At the DFT-r2SCAN level, a Zn atom (with a share of the trapped electrons; neighbours O at 1.96, 2.10 and 2.49 Å; nearest metal Ga at 2.60 Å; 2.11 Å from the defect) at an O vacancy holding one H (charge -1; as H on metal; the missing O was bonded to 2 In and 2 Zn; nearest metals Zn at 1.8 Å, In at 2.1 Å, Zn at 2.1 Å, In at 2.4 Å and Ga at 3.3 Å) in amorphous InGaZnO4 cooled from the melt at 270 K/ps (remark: not checked against measurements; a learned potential made the glass; it may ionize in a larger cell; metals trap two of the electrons, and in HSE06 such forms are almost never as stable as charge +1; without the cell's charged background, about 0.2 eV higher per unit of positive charge; with the core hole its sign may differ) shows a Zn 1s BE shift (initial state only) vs. mean Zn BE of the defect-free film of 0.97 eV and a change in the atom's initial-state Zn 1s binding energy on introducing the defect of 0.92 eV.
At the DFT-r2SCAN level, a Zn atom (bonded to 3 O; to 4 O without the defect; 1.52 Å from the defect) at an O vacancy (charge 0; the missing O was bonded to 4 Zn; nearest metals Zn at 1.5 Å, Zn at 1.6 Å, Zn at 2.3 Å, Zn at 2.4 Å and Zn at 3.6 Å) in amorphous GaZnO_x (Ga/Zn = 1/5) (remark: not checked against measurements; a learned potential made the glass; with the core hole its sign may differ) shows a Zn 1s BE shift (initial state only) vs. mean Zn BE of the defect-free film of 0.71 eV and a change in the atom's initial-state Zn 1s binding energy on introducing the defect of 0.69 eV.
At the DFT-r2SCAN level, a Zn atom (bonded to 4 O; to 5 O without the defect; 3.30 Å from the defect) at interstitial H (charge -1; as a hydroxyl; nearest metals Zn at 2.4 Å, Zn at 2.5 Å, Zn at 2.6 Å, Zn at 2.6 Å and Zn at 2.7 Å) in amorphous InZnO_x (In/Zn = 1/3) (remark: not checked against measurements; a learned potential made the glass; it may ionize in a larger cell; metals trap two of the electrons, and in HSE06 such forms are almost never as stable as charge +1; without the cell's charged background, about 0.2 eV higher per unit of positive charge; with the core hole its sign may differ) shows a Zn 1s BE shift (initial state only) vs. mean Zn BE of the defect-free film of 0.26 eV and a change in the atom's initial-state Zn 1s binding energy on introducing the defect of -0.07 eV.
At the DFT-r2SCAN level, a Zn atom (bonded to 5 O; to 4 O without the defect; 2.44 Å from the defect) at interstitial H (charge -1; as a hydroxyl; nearest metals Ga at 2.2 Å, Ga at 2.4 Å, Zn at 2.4 Å, Zn at 2.6 Å and Zn at 2.7 Å) in amorphous Ga-Zn oxide (Ga:Zn = 1:1) (remark: not checked against measurements; a learned potential made the glass; metals trap two of the electrons, and in HSE06 such forms are almost never as stable as charge +1; includes a lasting rearrangement of the glass; without the cell's charged background, about 0.2 eV higher per unit of positive charge; with the core hole its sign may differ) shows a Zn 1s BE shift (initial state only) vs. mean Zn BE of the defect-free film of 0.00 eV and a change in the atom's initial-state Zn 1s binding energy on introducing the defect of -0.34 eV.
At the DFT-r2SCAN level, a Zn atom (bonded to 3 O and 1 H; to 4 O without the defect; 1.78 Å from the defect) at an O vacancy holding one H (charge +1; as H on metal; the missing O was bonded to 1 In, 1 Ga and 2 Zn; nearest metals Ga at 1.9 Å, Zn at 2.0 Å, Zn at 2.4 Å, In at 2.8 Å and Zn at 3.6 Å) in amorphous In-Ga-Zn oxide (In:Ga:Zn = 1:3:6) (remark: not checked against measurements; a learned potential made the glass; without the cell's charged background, about 0.2 eV higher per unit of positive charge; with the core hole its sign may differ) shows a Zn 1s BE shift (initial state only) vs. mean Zn BE of the defect-free film of 1.08 eV and a change in the atom's initial-state Zn 1s binding energy on introducing the defect of 0.86 eV.
According to DFT-r2SCAN, a Zn atom (neighbours O at 1.91, 1.92, 1.95 and 1.98 Å; nearest metal Zn at 2.81 Å; 2.4 Å from the defect) at interstitial H (charge +1; as a hydroxyl; nearest metals Zn at 2.4 Å, In at 2.5 Å, Ga at 2.5 Å, Ga at 2.5 Å and Zn at 2.6 Å) in amorphous phase of In-Ga-Zn-O with 2:1:2 cation stoichiometry (remark: not checked against measurements; a learned potential made the glass; without the cell's charged background, about 0.2 eV higher per unit of positive charge; with the core hole its sign may differ) has a Zn 1s BE shift (initial state only) vs. mean Zn BE of the defect-free film of 0.10 eV and a change in the atom's initial-state Zn 1s binding energy on introducing the defect of 0.30 eV.
According to DFT-r2SCAN, a Zn atom (neighbours O at 1.93, 1.96, 1.97 and 2.01 Å; nearest metal Zn at 2.73 Å) in amorphous In-Ga-Zn oxide (In:Ga:Zn = 5:1:6) (defect-free, quenched sample 1) (remark: not checked against measurements; a learned potential made the glass) has a Zn 1s BE shift (initial state only) vs. mean Zn BE of the defect-free film of -0.08 eV.
According to DFT-r2SCAN, a Zn atom (bonded to 4 O; 3.67 Å from the defect) at interstitial H (charge +1; as a hydroxyl; nearest metals Zn at 2.5 Å, Zn at 2.5 Å, Zn at 2.5 Å, Zn at 2.9 Å and Ga at 2.9 Å) in amorphous GaZnO_x (Ga/Zn = 1/2) (remark: not checked against measurements; a learned potential made the glass; without the cell's charged background, about 0.2 eV higher per unit of positive charge; with the core hole its sign may differ) has a Zn 1s BE shift (initial state only) vs. mean Zn BE of the defect-free film of 0.39 eV and a change in the atom's initial-state Zn 1s binding energy on introducing the defect of 0.09 eV.
According to DFT-r2SCAN, a Zn atom (bonded to 4 O; 3.74 Å from the defect) at interstitial H (charge +1; as a hydroxyl; nearest metals In at 2.5 Å, In at 2.6 Å, Zn at 2.7 Å, In at 2.8 Å and Zn at 2.8 Å) in amorphous phase of In-Ga-Zn-O with 1:1:2 cation stoichiometry (remark: not checked against measurements; a learned potential made the glass; without the cell's charged background, about 0.2 eV higher per unit of positive charge; with the core hole its sign may differ) has a Zn 1s BE shift (initial state only) vs. mean Zn BE of the defect-free film of -0.21 eV and a change in the atom's initial-state Zn 1s binding energy on introducing the defect of 0.10 eV.
According to DFT-r2SCAN, a Zn atom (bonded to 4 O; to 5 O without the defect; 2.73 Å from the defect) at interstitial H (charge -1; as a hydroxyl; nearest metals Zn at 2.3 Å, Ga at 2.3 Å, Zn at 2.6 Å, Zn at 2.7 Å and In at 2.7 Å) in amorphous phase of In-Ga-Zn-O with 4:2:3 cation stoichiometry (remark: not checked against measurements; a learned potential made the glass; metals trap two of the electrons, and in HSE06 such forms are almost never as stable as charge +1; without the cell's charged background, about 0.2 eV higher per unit of positive charge; with the core hole its sign may differ) has a Zn 1s BE shift (initial state only) vs. mean Zn BE of the defect-free film of 0.01 eV and a change in the atom's initial-state Zn 1s binding energy on introducing the defect of -0.20 eV.
According to DFT-r2SCAN, a Zn atom (bonded to 4 O; 3.79 Å from the defect) at interstitial H (charge -1; as H on metal; nearest metals Zn at 1.7 Å, Zn at 1.7 Å, Zn at 1.8 Å, Zn at 2.8 Å and In at 3.2 Å) in amorphous InZnO_x (In/Zn = 1/2) (remark: not checked against measurements; a learned potential made the glass; it may ionize in a larger cell; usually not the lowest form at this charge; without the cell's charged background, about 0.2 eV higher per unit of positive charge; with the core hole its sign may differ) has a Zn 1s BE shift (initial state only) vs. mean Zn BE of the defect-free film of -0.17 eV and a change in the atom's initial-state Zn 1s binding energy on introducing the defect of -0.04 eV.
According to DFT-r2SCAN, a Zn atom (bonded to 4 O; 3.68 Å from the defect) at an O vacancy (charge 0; the missing O was bonded to 3 In; nearest metals In at 1.6 Å, In at 2.0 Å, In at 2.3 Å, In at 3.6 Å and In at 3.6 Å) in amorphous InZnO_x (In/Zn = 2/1) (remark: not checked against measurements; a learned potential made the glass; it may ionize in a larger cell; with the core hole its sign may differ) has a Zn 1s BE shift (initial state only) vs. mean Zn BE of the defect-free film of 0.01 eV and a change in the atom's initial-state Zn 1s binding energy on introducing the defect of 0.08 eV.
At the DFT-r2SCAN level, a Zn atom (bonded to 4 O; 3.64 Å from the defect) at an O vacancy holding one H (charge -1; as H on metal; the missing O was bonded to 1 Ga and 2 Zn; nearest metals Ga at 1.9 Å, Zn at 2.0 Å, Zn at 2.5 Å, Zn at 3.5 Å and Zn at 3.6 Å) in amorphous In-Ga-Zn oxide (In:Ga:Zn = 1:1:4) (remark: not checked against measurements; a learned potential made the glass; metals trap two of the electrons, and in HSE06 such forms are almost never as stable as charge +1; includes a lasting rearrangement of the glass; without the cell's charged background, about 0.2 eV higher per unit of positive charge; with the core hole its sign may differ) shows a Zn 1s BE shift (initial state only) vs. mean Zn BE of the defect-free film of -0.30 eV and a change in the atom's initial-state Zn 1s binding energy on introducing the defect of 0.10 eV.
According to DFT-r2SCAN, a Zn atom (neighbours O at 1.95, 1.95, 2.17, 2.17 and 2.21 Å; nearest metal Ga at 2.94 Å) in amorphous In-Ga-Zn oxide (In:Ga:Zn = 1:3:2) (defect-free, quenched sample 2) (remark: not checked against measurements; a learned potential made the glass) has a Zn 1s BE shift (initial state only) vs. mean Zn BE of the defect-free film of 0.14 eV.
According to DFT-r2SCAN, a Zn atom (bonded to 4 O; to 5 O without the defect; 3.95 Å from the defect) at an O vacancy (charge +2; the missing O was bonded to 2 In and 1 Ga; nearest metals In at 2.0 Å, In at 2.2 Å, Ga at 2.3 Å, In at 3.6 Å and Zn at 3.8 Å) in amorphous phase of In-Ga-Zn-O with 10:1:1 cation stoichiometry (remark: not checked against measurements; a learned potential made the glass; includes a lasting rearrangement of the glass; without the cell's charged background, about 0.2 eV higher per unit of positive charge; with the core hole its sign may differ) has a Zn 1s BE shift (initial state only) vs. mean Zn BE of the defect-free film of -0.37 eV and a change in the atom's initial-state Zn 1s binding energy on introducing the defect of 0.12 eV.
At the DFT-r2SCAN level, a Zn atom (bonded to 4 O; 3.30 Å from the defect) at interstitial H (charge -1; as H on metal; nearest metals Ga at 1.6 Å, Zn at 2.1 Å, In at 3.1 Å, Zn at 3.2 Å and In at 3.3 Å) in amorphous phase of In-Ga-Zn-O with 3:1:2 cation stoichiometry (remark: not checked against measurements; a learned potential made the glass; usually not the lowest form at this charge; includes a lasting rearrangement of the glass; without the cell's charged background, about 0.2 eV higher per unit of positive charge; with the core hole its sign may differ) shows a Zn 1s BE shift (initial state only) vs. mean Zn BE of the defect-free film of -0.59 eV and a change in the atom's initial-state Zn 1s binding energy on introducing the defect of 0.04 eV.
According to DFT-r2SCAN, a Zn atom (bonded to 4 O; 2.87 Å from the defect) at an O vacancy holding one H (charge -1; as H on metal; the missing O was bonded to 3 In and 1 Zn; nearest metals In at 1.7 Å, In at 2.3 Å, In at 2.5 Å, In at 2.5 Å and Zn at 3.5 Å) in amorphous InZnO_x (In/Zn = 1/1) (remark: not checked against measurements; a learned potential made the glass; it may ionize in a larger cell; metals trap two of the electrons, and in HSE06 such forms are almost never as stable as charge +1; without the cell's charged background, about 0.2 eV higher per unit of positive charge; with the core hole its sign may differ) has a Zn 1s BE shift (initial state only) vs. mean Zn BE of the defect-free film of -0.10 eV and a change in the atom's initial-state Zn 1s binding energy on introducing the defect of -0.07 eV.